Calculations on Mo substituting for Ta in TaV5Rh2 (space group P-4m2) (1 in 4) with DFT-LDA yield a density of states within about 0.4 eV of the Fermi energy of 1.037 states/eV per atom.